Calculated properties

Crystal & Symmetry & Case & Method & Remark & Result \\
\hline
CuAl2 & I4/mcm & Mo migration by the vacancy mechanism, on Al's site, paired with a vacancy of Al & PBEsol on r2SCAN geometries & the same calculation in r2SCAN missed its lab check & diffusion activation energy at constant vacancy concentration 0.84 eV \\
bare (10$\bar{1}$0) face of ruthenium & - & reaction HfCl4 → HfCl3* + Cl*, 0.92 nm² surface unit cell, gas-phase pressure of 10 Pa & transition-state theory on optB88-vdW//r2SCAN+rVV10 & r2SCAN+rVV10 missed its lab check on sticking probabilities; its electronic state is in doubt; r2SCAN+rVV10's magnetism here may be an artefact; the product can fall back, so it assumes a further step that takes 1 s & log10(r$_{net}$ / s⁻¹) per site at 150 °C, competing reactions neglected -1.5; log10(r$_{net}$ / s⁻¹) per site at 250 °C, competing reactions neglected -1.1; log10(r$_{net}$ / s⁻¹) per site at 350 °C, competing reactions neglected -0.8; log10(r$_{net}$ / s⁻¹) per site at 450 °C, competing reactions neglected -0.6 \\
an isolated pair of neutral Mn and Pt atoms & - & lowest electronic state found, relative to the separate atoms & scalar-relativistic CCSD(T) & not checked against measurements; lacks spin-orbit coupling, which matters here & two-body interaction energy at 1.6 Å separation 7.023 eV \\
SiH$_4$(a) → SiH$_3$(a) + H(a) on the Si-terminated (10$\bar{1}$2) face of TaSi$_2$ & - & - & harmonic transition-state theory on r2SCAN+rVV10//rev-vdW-DF2 & the same calculation in rev-vdW-DF2 missed its lab check on barriers & log10(k$_1$/s⁻¹), forward step, T = 200 °C 12.9; log10(k$_1$/s⁻¹), forward step, T = 300 °C 13.0; log10(k$_1$/s⁻¹), forward step, T = 400 °C 13.0; base-10 logarithm of the per-site reverse rate constant in s⁻¹ at 300 °C and unit coverages 8.1; log10 of the fraction of gas-phase collisions with the surface that lead to reaction at 300 °C 0.0 \\
gas-phase reaction InH2(NEtMe) → InH3 + MeN=CHMe & - & - & CCSD(T)//PBE0-D3(BJ) & not checked against measurements & ΔH‡_298K for a single step 130.0 kJ mol⁻¹ \\
H-covered Si(100)-(2×1) at 1 ML (one H per dimer atom) & - & reaction Si-H* + Hf(NEt2)4 → Si-Hf(NEt2)3* + HNEt2 (ligand exchange on a hydrogen-ended surface), surface cell area 1.18 nm² & RPBE//r2SCAN+rVV10 & not checked against measurements; a lower path may exist & effective energy barrier including the desorption step (largest climb from any state to any later state) 1.80 eV \\
otherwise clean (110)-oriented GaAs surface & - & reaction H* → H(g) (desorption of a radical) at a surface Ga atom, nothing adsorbed on one neighboring As, simulation cell of 1.35 nm² & r2SCAN+rVV10 & not checked against measurements & desorption energy, ΔE$_{des}$ 1.65 eV \\
a free-standing (110) film of 6 cation layers cut from tetragonal (P42/nmc) Hf0.5Zr0.5O2 & - & indexed on a 3.6 × 3.6 × 5.2 Å cell, Hf and Zr in alternate planes, with 1 × (O replaced by NH) on each face per 26 Å² cell & one-shot HSE06 on r2SCAN+rVV10 orbitals and geometries & not checked against measurements; it may have no barrier to the lower form; only metastable & γ$_{surf}$ (mean of both faces, relative to the crystal and free NH3 and H2O at 0 K) 2.32 J m⁻²; ΔE vs. bulk m-phase (P21/c) and free NH$_3$ and H$_2$O at 0 K 758.2 meV per cation; E(products) − E(reactants) per O replaced by NH when the bare slab reacts with NH$_3$ and liberates H$_2$O 0.826 eV \\
non-crystalline SiO$_2$ with 4.1 surface OH groups per square nanometer & - & reaction O-[C4H12NSi]* + WF6 → O-WF5* + [C4H12NSi]F at a full inhibitor layer of bis(dimethylamino)dimethylsilane (bound by SiMe2(NMe2)2 + H* → SiC4H12N* + C2H7N; 2.1 per nm²), 1.45 nm² surface unit cell & HSE06-D3(BJ)//r2SCAN+rVV10 & not checked against measurements; one patch of a glass that a learned potential made; the slab has a lower form & energy of the transition state with respect to the separated reactants 1.38 eV; activation barrier relative to the adsorbed state 1.84 eV; reaction energy before product desorption, relative to the separated reactants -0.16 eV; overall reaction energy, separated reactants to separated products -0.36 eV \\
clean α-Al$_2$O$_3$(0001) surface & - & Ga atom (in CH3Ga; bonded to C, and to 3 O of the surface) of reacted GaMe3 (split into CH3Ga (on O) and 2 × CH3 (on Al)), surface coverage 0.73 nm⁻² & r2SCAN ΔSCF on r2SCAN+rVV10 geometries & not checked against measurements; other products may be lower & Ga 2p3/2 binding energy shift relative to Ga bonded to 3 C in gas-phase trimethylgallium -0.24 eV; initial-state part of the Ga 2p3/2 shift (relative to Ga bonded to 3 C in gaseous GaMe3) 0.54 eV; final-state (screening) part of the Ga 2p3/2 shift (relative to Ga bonded to 3 C in gaseous GaMe3) -0.78 eV \\
a-InGaZnO$_4$ & - & Zn atom (bonded to 5 O; 2.78 Å from the defect) at interstitial H (charge -1; as a hydroxyl; nearest metals Ga at 2.3 Å, Ga at 2.5 Å, Zn at 2.8 Å, In at 2.9 Å and In at 3.0 Å) & DFT-r2SCAN & not checked against measurements; a learned potential made the glass; it may ionize in a larger cell; metals trap two of the electrons, and in HSE06 such forms are almost never as stable as charge +1; includes a lasting rearrangement of the glass; without the cell's charged background, about 0.2 eV higher per unit of positive charge; with the core hole its sign may differ & initial-state chemical shift of the Zn 1s binding energy from its mean in the defect-free film 0.16 eV; ΔE$_B$(Zn 1s, initial state) with respect to the same site in the defect-free cell 0.18 eV \\
*CH$_3$NCH$_2$ → *CH$_2$NCH$_2$ + *H on t-MoSi$_2$(112) (tetragonal phase, Si-terminated) & - & - & RPBE//rev-vdW-DF2 & - & energy barrier for the surface reaction from the adsorbed initial state 0.68 eV; E$_{TS}$ − E(gas-phase reactant) -0.16 eV \\
the gas-phase ion-pair formation e⁻ + AlH(OMe) → AlH⁺ + OCH3⁻ + e⁻ & - & - & CCSD(T)//ωB97X-D3(BJ) & not checked against measurements & thermochemical threshold E$_{th}$(0 K) 10.19 eV \\
V_O with added H near the a-Al$_2$O$_3$/a-InGa$_3$Zn$_2$O$_8$ interface & - & depth in a-InGa$_3$Zn$_2$O$_8$ = 0.3 Å, relative to interface 1 & HISS & one site in one model; the glass itself may hold the carrier; the passivant doesn't stay bonded at the defect; includes a wider rearrangement of the stack; its depth differs with its charge; the same calculation in HSE06 missed its lab check & (+3/+1) charge transition level above the VBM of amorphous InGa$_3$Zn$_2$O$_8$ 3.62 eV \\
CH$_3$Cl adsorbed on the Mo(321) surface & - & - & rev-vdW-DF2 & - & change in zero-point energy upon adsorption 0.01 eV; q$_{ads}$ (Bader) -0.10 e; work-function difference between the surface with and without the adsorbate, one adsorbate per 1.11 nm² -0.67 eV; highest harmonic vibrational frequency of the adsorbate 3105 1/cm \\
slab model of the monoclinic HfO$_2$ (110) surface (P21/c, free-standing, 4 cation layers) & - & clean surface & HSE06 on r2SCAN+rVV10 geometries & this method missed its lab check; the k-mesh can miss a band edge & ionisation potential from the bulk valence band maximum averaged over the two faces 6.92 eV \\